Calculated properties

Calculations on the N–Ir pair (neutral atoms, isolated) (putative electronic ground state) with scalar-relativistic r2SCAN yield a highest occupied orbital energy (1.1 Å apart) of -5.30 eV, a highest occupied orbital energy (1.2 Å apart) of -5.61 eV, a highest occupied orbital energy (1.3 Å apart) of -5.85 eV, a highest occupied orbital energy (1.4 Å apart) of -6.02 eV and a highest occupied orbital energy (1.5 Å apart) of -6.13 eV. Calculations on gaseous Ge(OEt) (name: ethoxogermanium) with binary-encounter-Bethe (BEB) theory on Hartree-Fock orbitals with an ωB97M-V threshold (remark: not checked against measurements) yield a peak total electron-impact ionization cross section of 10.5 Å² and an electron energy at the peak of the ionization cross section of 70 eV. With HSE06-D3(BJ)//r2SCAN+rVV10 with a CCSD(T) cluster correction, we obtain for the etch step (*O)3SiF + COF2(g) → (*O)2SiF2 + *OCOF (COF2 breaking the Si-O back bond) on α-cristobalite SiO2(101) with 4.9 F per nm² (1.63 nm² cell) (remark: r2SCAN+rVV10 missed its lab check on barriers) an activation barrier (from the adsorbed state) of 2.22 eV, a transition-state energy (relative to the separated reactants) of 1.97 eV, a reverse barrier of 1.69 eV and an overall barrier (largest rise from any state to a later one) of 2.22 eV. Calculations on the gas-phase dissociative electron attachment e⁻ + GaH(OEt) → GaH⁻ + OEt with CCSD(T)//ωB97X-D3(BJ) (remark: not checked against measurements; a structure keeps a stray imaginary mode) yield a thermochemical threshold energy at 0 K of 2.24 eV.